First-principles data

## amorphous InGaZnO4, O atom (neighbours Ga at 2.05 Å (which has 6 O), In at 2.11 Å (6 O), In at 2.15 Å (3 O), In at 2.25 Å (5 O); 2.14 Å from the defect) at an O vacancy (charge 0; the missing O was bonded to 3 In and 1 Ga; nearest metals In at 1.7 Å, In at 2.2 Å, Ga at 2.2 Å, In at 2.3 Å and Ga at 3.5 Å)
r2SCAN with half a core hole results
remark: such values missed their lab check; a learned potential made the glass; it may ionize in a larger cell
E_onset(with defect) − E_onset(without defect) for the same atom's O K-edge absorption: -0.22 eV
O K-edge absorption centroid shift relative to the same atom without the defect: -0.47 eV

## amorphous phase of In-Ga-Zn-O with 2:1:2 cation stoichiometry, O atom (of a hydroxyl; neighbours Ga at 1.88 Å (which has 4 O), Zn at 2.03 Å (4 O), Zn at 2.14 Å (6 O); H at 1.020 Å; 1.02 Å from the defect) at interstitial H (charge +1; as a hydroxyl; nearest metals Ga at 2.3 Å, Ga at 2.3 Å, Zn at 2.7 Å, In at 2.8 Å and Zn at 3.0 Å)
r2SCAN with half a core hole results
remark: such values missed their lab check; a learned potential made the glass
E_onset(with defect) − E_onset(without defect) for the same atom's O K-edge absorption: 1.30 eV
O K-edge absorption centroid shift relative to the same atom without the defect: 1.46 eV

## amorphous phase of In-Ga-Zn-O with 2:1:1 cation stoichiometry, O atom (of a hydroxyl; neighbours In at 2.17 Å (which has 5 O), In at 2.29 Å (6 O), In at 2.37 Å (6 O); H at 0.986 Å; 0.99 Å from the defect) at interstitial H (charge +1; as a hydroxyl; nearest metals In at 2.5 Å, Ga at 2.7 Å, In at 2.7 Å, In at 2.8 Å and In at 3.1 Å)
LAK with a full core hole on r2SCAN geometries results
remark: such values missed their lab check; a learned potential made the glass
E_onset(with defect) − E_onset(without defect) for the same atom's O K-edge absorption: 2.03 eV
O K-edge absorption centroid shift relative to the same atom without the defect: 0.96 eV

## a-In-Zn-O (cation ratio In:Zn = 1:1), O atom (neighbours In at 2.07 Å (which has 5 O), Zn at 2.12 Å (4 O), In at 2.21 Å (6 O), In at 2.55 Å (5 O); 2.93 Å from the defect) at an O vacancy (charge +2; the missing O was bonded to 3 In; nearest metals In at 1.9 Å, In at 2.1 Å, In at 2.6 Å, Zn at 2.9 Å and Zn at 3.3 Å)
r2SCAN with a full core hole results
remark: such values missed their lab check; a learned potential made the glass
E_onset(with defect) − E_onset(without defect) for the same atom's O K-edge absorption: -0.28 eV
O K-edge absorption centroid shift relative to the same atom without the defect: -0.13 eV

## amorphous-phase In2O3, O atom (neighbours In at 2.08 Å (which has 5 O), In at 2.13 Å (5 O), In at 2.38 Å (6 O), In at 2.64 Å (6 O); 3.89 Å from the defect) at an O vacancy (charge 0; the missing O was bonded to 4 In; nearest metals In at 1.8 Å, In at 2.2 Å, In at 2.9 Å, In at 3.0 Å and In at 3.1 Å)
r2SCAN with a full core hole results
remark: such values missed their lab check; a learned potential made the glass; it may ionize in a larger cell; includes a lasting rearrangement of the glass
E_onset(with defect) − E_onset(without defect) for the same atom's O K-edge absorption: 0.23 eV
O K-edge absorption centroid shift relative to the same atom without the defect: 0.04 eV

## amorphous phase of In-Ga-Zn-O with 4:2:3 cation stoichiometry, O atom (neighbours In at 2.08 Å (which has 4 O), In at 2.09 Å (5 O), In at 2.21 Å (6 O); 2.28 Å from the defect) at an O vacancy (charge +2; the missing O was bonded to 4 In; nearest metals In at 2.3 Å, In at 2.3 Å, In at 2.6 Å, In at 2.6 Å and In at 3.3 Å)
r2SCAN with half a core hole results
remark: such values missed their lab check; a learned potential made the glass
E_onset(with defect) − E_onset(without defect) for the same atom's O K-edge absorption: 0.09 eV
O K-edge absorption centroid shift relative to the same atom without the defect: -0.01 eV

## amorphous In-Ga-Zn oxide (In:Ga:Zn = 5:1:3), O atom (neighbours Zn at 2.01 Å (which has 4 O), In at 2.13 Å (5 O), In at 2.15 Å (5 O), Zn at 2.16 Å (4 O); 2.31 Å from the defect) at an O vacancy (charge +2; the missing O was bonded to 2 In, 1 Ga and 1 Zn; nearest metals In at 2.3 Å, In at 2.3 Å, Zn at 2.5 Å, Ga at 2.9 Å and In at 3.3 Å)
r2SCAN with half a core hole results
remark: such values missed their lab check; a learned potential made the glass; the structure isn't a minimum in HSE06; includes a lasting rearrangement of the glass
E_onset(with defect) − E_onset(without defect) for the same atom's O K-edge absorption: -0.98 eV
O K-edge absorption centroid shift relative to the same atom without the defect: 0.08 eV

## amorphous phase of In-Ga-Zn-O with 1:1:4 cation stoichiometry, O atom (neighbours Ga at 1.92 Å (which has 4 O), Ga at 1.98 Å (4 O), Zn at 2.06 Å (4 O), Zn at 2.09 Å (4 O); 1.46 Å from the defect) at an O vacancy (charge +2; the missing O was bonded to 1 In, 1 Ga and 2 Zn; nearest metals Zn at 1.7 Å, Zn at 2.1 Å, Ga at 2.3 Å, In at 2.7 Å and Zn at 3.1 Å)
r2SCAN with half a core hole results
remark: such values missed their lab check; a learned potential made the glass
E_onset(with defect) − E_onset(without defect) for the same atom's O K-edge absorption: 0.42 eV
O K-edge absorption centroid shift relative to the same atom without the defect: -0.67 eV

## amorphous phase of In-Ga-Zn-O with 1:1:2 cation stoichiometry, O atom (neighbours Zn at 1.95 Å (which has 5 O), Zn at 1.96 Å (4 O), Zn at 2.07 Å (4 O), In at 2.20 Å (4 O); 3.38 Å from the defect) at an O vacancy (charge 0; the missing O was bonded to 2 In and 2 Zn; nearest metals Zn at 1.7 Å, In at 1.7 Å, In at 2.3 Å, Zn at 3.0 Å and Ga at 3.5 Å)
r2SCAN with half a core hole results
remark: such values missed their lab check; a learned potential made the glass; the structure isn't a minimum in HSE06
E_onset(with defect) − E_onset(without defect) for the same atom's O K-edge absorption: 0.03 eV
O K-edge absorption centroid shift relative to the same atom without the defect: 0.05 eV

## a-In-Ga-O (cation ratio In:Ga = 1:1), O atom (neighbours Ga at 1.81 Å (which has 4 O), In at 2.06 Å (6 O), In at 2.30 Å (6 O); 2.9 Å from the defect) at an O vacancy (charge 0; the missing O was bonded to 1 In and 2 Ga; nearest metals Ga at 1.6 Å, In at 2.2 Å, Ga at 3.1 Å, Ga at 3.7 Å and In at 3.8 Å)
LAK with a full core hole on r2SCAN geometries results
remark: such values missed their lab check; a learned potential made the glass
E_onset(with defect) − E_onset(without defect) for the same atom's O K-edge absorption: -0.19 eV
O K-edge absorption centroid shift relative to the same atom without the defect: -0.25 eV

## amorphous In-Ga-Zn oxide (In:Ga:Zn = 1:3:6), O atom (neighbours Ga at 1.85 Å (which has 4 O), Ga at 1.85 Å (4 O), Zn at 2.02 Å (3 O); 3.46 Å from the defect) at an O vacancy (charge 0; the missing O was bonded to 1 Ga and 2 Zn; nearest metals Ga at 1.5 Å, Zn at 1.6 Å, Zn at 2.6 Å, Ga at 2.9 Å and Zn at 3.7 Å)
LAK with a full core hole on r2SCAN geometries results
remark: such values missed their lab check; a learned potential made the glass; includes a lasting rearrangement of the glass
E_onset(with defect) − E_onset(without defect) for the same atom's O K-edge absorption: -0.67 eV
O K-edge absorption centroid shift relative to the same atom without the defect: 0.19 eV

## amorphous In-Ga-Zn oxide (In:Ga:Zn = 5:1:6), O atom (neighbours Ga at 1.91 Å (which has 4 O), Zn at 2.01 Å (4 O), In at 2.26 Å (5 O), In at 2.28 Å (5 O); 2.14 Å from the defect) at an O vacancy (charge +2; the missing O was bonded to 1 In, 1 Ga and 2 Zn; nearest metals Zn at 2.0 Å, Ga at 2.1 Å, In at 2.3 Å, Zn at 2.8 Å and Zn at 3.0 Å)
r2SCAN with a full core hole results
remark: such values missed their lab check; a learned potential made the glass
E_onset(with defect) − E_onset(without defect) for the same atom's O K-edge absorption: -0.17 eV
O K-edge absorption centroid shift relative to the same atom without the defect: -0.02 eV

## a-In-Zn-O (cation ratio In:Zn = 1:3), O atom (of a hydroxyl; neighbours Zn at 2.05 Å (which has 4 O), Zn at 2.06 Å (4 O), Zn at 2.08 Å (5 O); H at 0.985 Å; 0.98 Å from the defect) at interstitial H (charge +1; as a hydroxyl; nearest metals Zn at 2.5 Å, Zn at 2.5 Å, Zn at 2.6 Å, Zn at 2.6 Å and Zn at 2.6 Å)
r2SCAN with a full core hole results
remark: such values missed their lab check; a learned potential made the glass; includes a lasting rearrangement of the glass
E_onset(with defect) − E_onset(without defect) for the same atom's O K-edge absorption: 1.54 eV
O K-edge absorption centroid shift relative to the same atom without the defect: 0.99 eV

## amorphous In-Ga oxide (In:Ga = 3:1), O atom (neighbours Ga at 1.83 Å (which has 4 O), Ga at 1.87 Å (4 O), In at 2.27 Å (6 O); 2.13 Å from the defect) at an O vacancy (charge +2; the missing O was bonded to 1 In and 2 Ga; nearest metals Ga at 2.0 Å, Ga at 2.1 Å, In at 2.2 Å, Ga at 3.2 Å and In at 3.2 Å)
r2SCAN with half a core hole results
remark: such values missed their lab check; a learned potential made the glass
E_onset(with defect) − E_onset(without defect) for the same atom's O K-edge absorption: 0.21 eV
O K-edge absorption centroid shift relative to the same atom without the defect: 0.14 eV

## amorphous phase of In-Ga-Zn-O with 1:3:2 cation stoichiometry, O atom (of a hydroxyl; neighbours Ga at 1.89 Å (which has 4 O), Zn at 2.10 Å (4 O); H at 0.970 Å; 0.97 Å from the defect) at interstitial H (charge +1; as a hydroxyl; nearest metals Ga at 2.3 Å, Zn at 2.4 Å, Ga at 3.3 Å, Zn at 3.3 Å and Zn at 3.4 Å)
r2SCAN with a full core hole results
remark: such values missed their lab check; a learned potential made the glass
E_onset(with defect) − E_onset(without defect) for the same atom's O K-edge absorption: 1.63 eV
O K-edge absorption centroid shift relative to the same atom without the defect: 0.63 eV

## amorphous phase of In-Ga-Zn-O with 10:1:1 cation stoichiometry, O atom (neighbours In at 2.13 Å (which has 5 O), In at 2.16 Å (5 O), In at 2.28 Å (6 O), In at 2.42 Å (5 O); 2.72 Å from the defect) at an O vacancy (charge 0; the missing O was bonded to 4 In; nearest metals In at 1.9 Å, In at 2.1 Å, In at 2.3 Å, In at 2.3 Å and In at 3.4 Å)
r2SCAN with a full core hole results
remark: such values missed their lab check; a learned potential made the glass
E_onset(with defect) − E_onset(without defect) for the same atom's O K-edge absorption: -0.35 eV
O K-edge absorption centroid shift relative to the same atom without the defect: 0.10 eV